Computed values

At the PBEsol at r2SCAN's lattice level, S on Si's site in zinc-blende SiGe (space group F-43m) (an ordered alloy, charge 0, Td symmetry) (remark: the cell may be too small; may depend on the cell's size and k-points) shows a mean separation of the defect's sulfur atom from 4 neighbouring germanium atoms of 2.515 Å.